Simulation summary

Crystal	Symmetry	Case	Method	Remark	Result
GaN(10-10) with NH2 on all top-layer Ga sites and H on all top-layer N sites, one per site	-	recoil ejection of Ga(NH2) from the surface, whole Ga(NH2) group kicked along the outward surface normal, 3 Ga–N bonds to the surface, group's Ga atom 2.47 Å below the topmost atom, 0.99 nm² cell, 0 K	r²SCAN	not checked against measurements	energy required to fully detach neutral Ga(NH2) without re-optimisation of either fragment 7.41 eV
amorphous Ga-Zn oxide (Ga:Zn = 5:1)	-	O atom (bonded to 4 Ga; to 3 Ga without the defect; 2.53 Å from the defect) at an O vacancy with one H 2.4 Å away (charge -1; as H on metal; the missing O was bonded to 3 Ga; the metals nearest to the vacant site are Ga at 1.5 Å, Ga at 1.7 Å, Ga at 2.1 Å, Ga at 3.1 Å and Zn at 3.4 Å)	LAK on r2SCAN geometries	such values missed their lab check; a learned potential made the glass; metals trap two of the electrons	¹⁷O quadrupolar coupling constant C_Q 1.47 MHz
bixbyite In2O3	Ia-3	Be on In's site, charge -1, C1 symmetry	r²SCAN	-	average Be–O bond length over 3 bonds to the defect Be 1.626 Å; total spin moment m_spin 0 Bohr magnetons
bilayer of H-MoSeTe (Se-Mo-Te from the bottom) midway between AbA BcB and AbA CaC stacking	-	site letters run upward through the stack, cations lowercase and anions uppercase	rev-vdW-DF2	not checked against measurements	electrostatic potential offset between vacuum plateaus (top minus bottom) 1277.7 mV
interstitial Ga in amorphous La2O3	-	charge state +1, averaged over the lowest-energy site in each cell	r²SCAN	this method missed its lab check; a learned potential made the glass; charge or spin leaves the guest in some cells	distance from Ga to its nearest neighbor 1.92 Å
sinoite (disilicon dinitride oxide)	-	defect pair of an Al substitutional on Si and an Al substitutional on Si, charge -1, spin 1/2, about C1 symmetry, nucleus: Al with 1 O at 1.70 Å and 3 N at 1.81 to 1.87 Å, part of the defect, 1.87 Å from the atom with the most spin	PBEsol on HSE06 geometries	the isotropic part lacks core polarization	a_iso(²⁷Al) -18.5 MHz; ²⁷Al anisotropic hyperfine constant b (A∥ = a + 2b) 0.47 MHz
dissociation step *COH → *OH + *C on the (100) facet of Rh	-	-	harmonic transition-state theory on RPBE//rev-vdW-DF2	-	log10(k_f/s⁻¹) at 200 °C 0.1; log10(k_f/s⁻¹) at 300 °C 2.2; log10(k_f/s⁻¹) at 400 °C 3.7; log10 k_b (s⁻¹ per site, unit coverages) at 300 °C 0.6
monoclinic hafnium dioxide	P21/c, #14	Rh substitutional on Hf, charge 0, spin 1/2, about C1 symmetry, nucleus: O with 3 Hf at 2.15 to 2.30 Å and 1 Rh at 2.17 Å, 2.17 Å from the atom with the most spin	HSE06	-	PAW-sphere p spin population of the atom 0.006 electrons
diamond-structure Si (Fd-3m) in which N replaces 0.463% of the atoms (N_N = 2.3×10²⁰ cm⁻³)	-	periodic dopant array, charge state q = 0, cell fixed to the undoped r2SCAN lattice, local symmetry 3m, no SOC	r²SCAN	not checked against measurements; another form is close in energy, and other methods may prefer it	N-projected weight of the conduction-band edge 1.3 %; CBM spin splitting (minority − majority) -0.045 eV
interstitial Mo in amorphous Al3O3N	-	charge state 0, averaged over the lowest-energy site in each cell	HSE06 on r2SCAN geometries	not checked against measurements; a learned potential made the glass	incorporation energy relative to an isolated Mo atom -1.04 eV
CHCHCCH(O)CH2CH2CC(ads) → CCHCCH(O)CH2CH2CC(ads) + H(ads) on the Ir(100) surface	-	-	harmonic transition-state theory on rev-vdW-DF2	this method missed its lab check on barriers	log10(k_f/s⁻¹) at 200 °C 3.4; log10(k_f/s⁻¹) at 300 °C 5.1; log10(k_f/s⁻¹) at 400 °C 6.4; log10 k_b (s⁻¹ per site, unit coverages) at 300 °C 6.6
B diffusion along the Σ7 (321)[-111] symmetric tilt grain boundary in bcc W	-	-	PBEsol	the same calculation in r2SCAN missed its lab check	solute segregation energy from the preferred site in bulk tungsten (negative for binding) -3.49 eV
P_Si at the (103)[010] symmetric tilt grain boundary in C11b WSi2	-	1.00 nm² per solute atom	RPBE	not checked against measurements	lowest segregation energy, referenced to a substitutional site in bulk WSi2 (negative values favour segregation) -0.17 eV
near-surface H out-diffusion in Ru(10-11)	-	H areal density 1.5 × 10¹⁴ cm⁻², depth 2.15–4.3 Å → 0–2.15 Å, lowest-energy subsurface site in each range, w/o tunneling	BEEF-vdW + harmonic transition-state theory on rescaled rev-vdW-DF2 geometries and vibrations	the same calculation in rev-vdW-DF2 missed its lab check	lg(k/s⁻¹) at 200 °C 7.2; lg(k/s⁻¹) at 300 °C 8.2; lg(k/s⁻¹) at 400 °C 8.9
the reaction Hf(Cp)* + H* → Hf* + CpH* on Hf/N-terminated HfN(100)	-	-	harmonic transition-state theory on r2SCAN+rVV10//rev-vdW-DF2	the same calculation in rev-vdW-DF2 missed its lab check on barriers; only an estimate, as no saddle converged	log10 k_b (s⁻¹ per site, unit coverages) at 300 °C 6.8
reaction Mo(CH2CHCH2)Cp(CO)2* + H* → Mo(CH2CHCH2)(CO)2* + CpH* on Mo(111)	-	-	RPBE//rev-vdW-DF2	the path may rise further; the barrier may be far too high, as the path may not begin at the reactant's lowest pose; only an estimate, as no saddle converged	E_a relative to separately adsorbed reactants 1.59 eV
dinickel silicide	Pnma, #62	Pd substitutional on Si, element-rich limits at μ_i = μ_i(pure element) or where a vacancy formation energy reaches zero, other compounds neglected	RPBE on r2SCAN geometries	not checked against measurements	dissolution energy of Pd from bulk Pd (Ni-rich) 0.14 eV; dissolution energy of Pd from bulk Pd (Si-rich) 1.68 eV
ZrHBr3 on Al-terminated D0₂₃-ZrAl3(110)	-	-	r2SCAN+rVV10//rev-vdW-DF2	the same calculation in rev-vdW-DF2 missed its lab check	formation energy w.r.t. Zr(s) + HBr(g) + H2(g) -7.09 eV
Br-modified (100) Si (2×1 reconstruction, starting termination of one H per dimer atom, 0.8 Br-for-H substitutions per nm²)	-	recoil ejection of SiBr from the surface, kick along the outward normal to the group SiBr as a whole, which has 3 Si-Si bonds to the surface and whose Si lies 2.08 Å below the highest atom, 1.18 nm² cell at 0 K, one trajectory after a recoil of 19.06 eV, the departing fragment being the kicked atoms with any ligands that hung on them, less any that have broken away	r2SCAN molecular dynamics	-	height gained by the departing fragment at t = 72.03 fs 3.52 Å; height gained by the departing fragment at t = 85.81 fs 4.07 Å; height gained by the departing fragment at t = 98.13 fs 4.55 Å
intermediate complex in the gas-phase protolytic reaction between MoO(NH2)3Cl and NH3 forming MoO(NH2)4 and HCl	-	singlet, whose only reacting bonds are the old H-N and the new Mo-N, off the path	PW6B95-D3(BJ)//ωB97X-D3(BJ)	not checked against measurements	enthalpy relative to the separated reactants at 298 K 27.2 kJ/mol
reaction AlH3(N(CH3)3)* → AlH2(N(CH3)3)* + H* on Al/Cu-terminated θ-CuAl2(101)	-	-	harmonic transition-state theory on optB88-vdW//rev-vdW-DF2	the same calculation in rev-vdW-DF2 missed its lab check on barriers; the path may not begin at the reactant's pose; it probably has a faster way to split	log10 k_b (s⁻¹ per site, unit coverages) at 300 °C 8.9; log10 of the reaction probability per incident gas molecule at 300 °C 0.0
a-InZnO (In:Zn = 5:1)	-	Zn atom (bonded to 4 O; 2.30 Å from the defect) at two interstitial H from a split H2 (charge 0; as one H on metal and a hydroxyl; the metals nearest to either H are In at 1.8 Å, Zn at 2.3 Å, Zn at 2.4 Å, In at 2.8 Å and In at 2.8 Å)	LAK on r2SCAN geometries	such values missed their lab check; a learned potential made the glass	⁶⁷Zn quadrupole coupling constant (C_Q) 23.5 MHz
amorphous In-Ga-Zn oxide (In:Ga:Zn = 2:3:1)	-	O atom (neighbours Ga at 1.91 Å (which has 4 O), Ga at 2.12 Å (4 O), In at 2.15 Å (5 O), In at 2.57 Å (6 O); 2.4 Å from the defect) at an O vacancy (charge 0; the missing O was bonded to 2 In and 2 Ga; nearest metals In at 1.9 Å, Ga at 1.9 Å, Ga at 2.4 Å, In at 2.4 Å and In at 3.6 Å), 1 eV broadening, energy scale calibrated to ZnO's measured peak	r2SCAN with half a core hole	not checked against measurements; a learned potential made the glass	O K-edge XANES peak height (absolute cross section, peak 1 of 3) 1.09 Mb; O K-edge XANES peak height (absolute cross section, 2nd of 3 peaks) 1.05 Mb; oxygen K-edge X-ray absorption cross section at peak 3 of 3 0.93 Mb
4H-SiC	P63mc	Rh on Si's site, 4H polytype, charge -2, spin 3/2, on the hexagonal site of Si, about C3v symmetry, nucleus: C with 4 Si at 1.87 to 1.91 Å, 4.79 Å from the atom with the most spin, mean of 3 alike	r2SCAN on HSE06 geometries	in a test radical the isotropic part was over 25% off the all-electron value	¹³C Fermi contact term a 3.87 MHz; ¹³C anisotropic hyperfine parameter b (A∥ = a + 2b) 0.47 MHz
amorphous multicomponent oxide with In, Ga and Zn cations in a mole ratio of 3:1:1	-	O atom (bonded to 2 In, 1 Ga and 1 Zn at 1.90 to 2.28 Å), no defects, quench #6	r²SCAN	such values missed their lab check; a learned potential made the glass; the sign means little, as η is near 1	¹⁷O quadrupolar coupling constant C_Q 1.95 MHz; η_Q 0.96
an adatom of Ti on free-standing monolayer WSe2 (2H) under 2% biaxial compression	-	-	dielectric-dependent range-separated hybrid r2SCAN	the same atoms are lower as another defect; a charge is only barely stable; such values missed their lab check	transition level ε(0/−) measured from the VBM 2.59 eV; transition level ε(0/−) measured down from the CBM 0.08 eV; (0/-1) charge transition level relative to the vacuum level -3.11 eV
Ni(CH3CH(CH2)NC(CH3)NCH(CH3)CH3) adsorbed on Ni/Si-terminated NiSi(010) (axes b < a < c)	-	-	rev-vdW-DF2	-	longest intra-adsorbate C-N bond length 1.51 Å; Ni–N bond distance in the adsorbate 2.09 Å
substitutionally In-doped MgZnO2 (Pmc21, 12.5% of Mg sites, 2.6×10²¹ cm⁻³)	-	ordered alloy, neutral dopants in a periodic supercell, undoped r2SCAN lattice parameters, without SOC	LAK on r2SCAN geometries	the same calculation in HSE06 missed its lab check	a-axis optical mass m*_opt (undoped host, rigid bands, same electron concentration) 0.587 m_e; rigid-band optical effective mass of the undoped host along the b axis at the same electron density 0.606 m_e; m*_opt ∥ c (undoped host, rigid bands, same n) 0.596 m_e
amorphous multicomponent oxide with In, Ga and Zn cations in a mole ratio of 3:2:1	-	O atom (bonded to 2 In and 2 Ga; 2.94 Å from the defect) at an O vacancy holding two H (charge 0; as two H on metals; the missing O was bonded to 1 In and 2 Ga; nearest metals Ga at 2.1 Å, In at 2.1 Å, Ga at 2.4 Å, Ga at 3.2 Å and In at 3.7 Å)	r²SCAN	not checked against measurements; a learned potential made the glass; with the core hole its sign may differ	initial-state O 1s binding energy relative to the average for oxygen in the defect-free film -0.01 eV; initial-state ΔBE(O 1s) vs. the same atom without the defect 0.14 eV
first intermediate in the aqueous cleavage of the Si-Si bond of Si(OH)3-SiH2SiH3 (a cluster model of silicon) by HF	-	3 further explicit waters, etchant at 1 mol/L, associative path; at this point: adduct	B3LYP-D4/C-PCM	-	Si-Si bond distance (bond to the leaving group) 2.353 Å; new-bond length d(Si–F) 1.760 Å; angle between the newly formed bond and the leaving-group bond 89 deg
bare θ-TaN(0001), ending in Ta	-	Cl atom (in Cl2Mo; bonded to Mo, and to 3 Ta of the surface) of reacted MoCl5 (split into Cl2Mo (on Ta) and 3 × Cl (on Ta)), surface concentration Γ = 1.12 nm⁻²	PBEsol ΔSCF on r2SCAN+rVV10 geometries	its lab check passed, but had no case like this; the surface is metastable, as it has a lower form; other products may be lower	Cl 2p3/2 binding energy (referenced to the Fermi level, calibrated to one measured line) 200.76 eV
fourth intermediate in the aqueous cleavage of the Si-N bond of Si(NH2)2(OH)-NHSiH3 (a cluster model of silicon nitride) by water	-	4 further explicit waters, in pure water, associative path; at this point: adduct	B3LYP-D4/C-PCM	-	d(Si–N) for the bond to the leaving group 2.044 Å